DFT results

Crystal	Symmetry	Method	Result
B2NP	R3m, rhombohedral	SevenNet-0 (machine-learned potential)	elastic stiffness coefficient c44 87.23 GPa; ν (Hill average) 0.358; empirical-model Hv 11.75 GPa; aggregate compressional wave velocity VP 10.56 km s⁻¹; transverse wave speed cT in a polycrystalline solid 4.959 km s⁻¹; Debye temperature (elastic) 806.9 K
Cd2SeTe	P3m1, trigonal	PET-OMat-S (machine-learned potential)	elastic stiffness coefficient c44 11.86 GPa; ν (Hill average) 0.341; aggregate compressional wave velocity VP 3.242 km s⁻¹; transverse wave speed cT in a polycrystalline solid 1.591 km s⁻¹; Debye temperature (elastic) 165.8 K